Simulation summary

| Crystal | Symmetry | System | Method | Remark | Result |
|---|---|---|---|---|---|
| HI* + F* → HF* + I* over Ir(111) at an F precoverage of 13.6 per nm² | - | 1.03 nm² cell | harmonic transition-state theory on rev-vdW-DF2 | this method missed its lab check on clean surfaces' barriers; an adsorbed state may be short-lived; the path may rise further; only an estimate, as no saddle converged; may be too fast, as any rise to the separated fragments isn't counted | base-10 logarithm of the per-site forward rate constant in s⁻¹ at 200 °C and unit coverages 13.0; base-10 logarithm of the per-site forward rate constant in s⁻¹ at 300 °C and unit coverages 13.1; base-10 logarithm of the per-site forward rate constant in s⁻¹ at 400 °C and unit coverages 13.1 |
| beta-Ga<sub>2</sub>O<sub>3</sub> | No. 12 | H<sub>i</sub>–Zn<sub>Ga</sub> center, charge +1, spin 1/2, on the Ga site with 4 O at a mean 1.84 Å, about C1 symmetry | DD-PBE0 on HSE06 geometries | - | integrated spin density summed over all Ga sites -0.02 electrons; integrated spin density summed over all H sites 0.00 electrons; integrated spin density summed over all O sites 1.02 electrons; integrated spin density summed over all Zn sites 0.00 electrons |
| aqueous-phase complexation reaction Zr(C<sub>5</sub>H<sub>7</sub>O<sub>2</sub>)(OH)<sub>3</sub>(H<sub>2</sub>O) + C<sub>5</sub>H<sub>8</sub>O<sub>2</sub> ⇌ Zr(C<sub>5</sub>H<sub>7</sub>O<sub>2</sub>)<sub>2</sub>(OH)<sub>2</sub> + 2 H<sub>2</sub>O | - | ligand, in any protonation state: acetylacetonate | PBE0-D3(BJ)/SMD//B3LYP-D4 with 12 explicit outer waters | not checked against measurements, and ωB97M-V/SMD's mean absolute error on binding constants is 2.5 log units | log K at 25 °C 5.4 |
| clean In-adatom InN(0001)-(2×2) surface | - | reaction Zn(C2H5)2(g) → ZnC2H5* + C2H5* (dissociative adsorption; ZnC2H5 goes to the In rest atom and C2H5 to the In adatom) at an adatom and the nearest rest atom (bare In and bare In), 1.30 nm² cell | rev-vdW-DF2//r2SCAN+rVV10 | not checked against measurements; an electron probably moves on adsorption; its electronic state is in doubt; the surface has already gained unpaired spins | adsorption energy of the reactant before it reacts (negative values mean binding) -0.87 eV |
| CH<sub>3</sub>CH<sub>2</sub>NCH<sub>2</sub> on Al-terminated Ni<sub>2</sub>Al<sub>3</sub>(10-11) | - | - | r2SCAN+rVV10//rev-vdW-DF2 | the same calculation in rev-vdW-DF2 missed its lab check | adsorption energy E<sub>ads</sub> (negative = bound) -2.72 eV; ΔE<sub>form</sub> with CH<sub>4</sub>, NH<sub>3</sub> and H<sub>2</sub> gases as the energy reference 1.41 eV |
| rutile (TiO<sub>2</sub>) | - | Pd<sub>Ti</sub> defect, charge +1, spin 1/2, about C1 symmetry, nucleus: Ti with 6 O at 1.80 to 2.16 Å, 2.16 Å from the atom with the most spin | r2SCAN on HSE06 geometries | hardly checked against measurements for such a metal; a lower, rearranged state exists; in a test radical the isotropic part was over 25% off the all-electron value | A<sub>iso</sub>(⁴⁷Ti) 3.09 MHz; ⁴⁷Ti anisotropic hyperfine coupling b (A∥ = a + 2b) -0.17 MHz |
| 4H-SiC | - | Au<sub>i</sub> defect, 4H polytype, charge 0, spin 1/2, about C1 symmetry, nucleus: C with 4 Si at 1.88 to 1.91 Å, 2.78 Å from the atom with the most spin | r2SCAN on HSE06 geometries | this charge is never the stable one; in a test radical the isotropic part was over 25% off the all-electron value | A<sub>iso</sub>(¹³C) 22.4 MHz; dipolar part of the ¹³C hyperfine interaction, (A∥ − A<sub>iso</sub>)/2 3.07 MHz |
| H<sub>2</sub>O* → OH* + H* on Rh(211) with 1.7 hfac ligands per nm² preadsorbed | - | 1.78 nm² cell, hfac: hexafluoroacetylacetonate | rev-vdW-DF2 | this method missed its lab check on clean surfaces' barriers; the layer has a lower arrangement that the search missed; counts from the reactant's rearranged layer; the search may have missed a lower arrangement of the layer; the clean surface's cell may differ in width | E<sub>TS</sub>(covered) − E<sub>TS</sub>(clean), both relative to the gas phase 0.04 eV |
| CaF<sub>2</sub> | No. 225 | H<sub>i</sub> defect, net spin 0 μB at charge +1 and 1 μB at charge 0 | HISS | one charge is never the lowest (negative U); one vibration describes it poorly; from an extrapolated curve; such values missed their lab check | Huang–Rhys factor on the q = 0 potential energy surface, starting from the q = +1 structure 170 |
| HCO on Mo(321) in the presence of preadsorbed acac (1.8 ligands/nm²) | - | 1.67 nm² cell, acac: acetylacetonate | rev-vdW-DF2 | the layer has a lower arrangement that the search missed | total net Bader charge summed over the adsorbate atoms -1.21 e; Δφ on adsorption 0.03 eV; highest unscaled harmonic adsorbate frequency ω<sub>max</sub> 2908 cm-1 |
| amorphous In-Ga oxide (In:Ga = 1:5) | - | Ga atom (bonded to 4 O at 1.81 to 1.89 Å), defect-free, quenched sample 7 | LAK on r2SCAN geometries | such values missed their lab check; a learned potential made the glass | ⁷¹Ga C_Q 33.4 MHz |
| low-density a-InGaZnO<sub>4</sub> (ρ = 5.24 g/cm³) | - | O atom (neighbours Zn at 1.90 Å (which has 4 O), In at 2.04 Å (4 O), In at 2.15 Å (5 O); 2.36 Å from the defect) at an O vacancy with one H 4.1 Å away (charge 0; as H on metal; the missing O was bonded to 2 In and 1 Zn; the metals nearest to the vacant site are In at 1.8 Å, In at 1.9 Å, Zn at 2.2 Å, Zn at 2.5 Å and In at 3.5 Å) | HSE06 on r2SCAN geometries | a learned potential made the glass; this form is never the stable one in HSE06 | s contribution to the local spin moment in the PAW sphere 0.005 electrons; p-orbital spin population in the atom's PAW sphere 0.082 electrons |
| bare Pt(111) | - | ordered monolayer of the phosphonic acid C6H2F5O3P (R-PO(OH)2 → RPO3H* + ½ H2, R = pentafluorophenyl), 3 molecules per nm², 1 per cell | optB88-vdW on rev-vdW-DF2 geometries | not checked against measurements; noisy by about 0.05 eV | surface work function prior to functionalisation 6.00 eV |
| TaB<sub>2</sub> | No. 191 | Fe<sub>i</sub> defect | RPBE on r2SCAN geometries | not checked against measurements; it pushes an atom of B off its site | solution energy of Fe relative to bulk Fe 4.23 eV |
| ordered Hf<sub>0.5</sub>Zr<sub>0.5</sub>O<sub>2</sub> | No. 7 | H<sub>i</sub>–La<sub>Hf</sub> center, polar orthorhombic phase, Hf and Zr in alternate (001) planes, charge -1, spin 1/2, about C1 symmetry, nucleus: Hf with 7 O at 2.07 to 2.20 Å, 3.39 Å from the atom with the most spin | HSE06 | hardly checked against measurements for such a metal; this charge is never the stable one; the isotropic part lacks core polarization | A<sub>iso</sub>(¹⁷⁷Hf) -5.56 MHz; dipolar ¹⁷⁷Hf hyperfine coupling constant T (A∥ = a<sub>iso</sub> + 2T) 1.63 MHz |
| HfF<sub>4</sub>(100) | - | reaction Hf(DME)* + 4 F* → Hf vacancy + HfF4(DME)(g) (DME = 1,2-dimethoxyethane) at a top Hf atom (originally bonded to 6 F), 1.52 nm² cell | ωB97M-V//r2SCAN+rVV10 | not checked against measurements | ΔE<sub>des</sub> of the etch product 4.37 eV |